First-principles data

Within N12-SX, GeMg4O8Sn (space group Cm, no. 8) (remark: doubtful: it includes the strain energy of another functional's geometry) is found to have an energy of mixing from Mg2GeO4 and Mg2SnO4 in the Cmc21 structure of 10.56 meV/atom.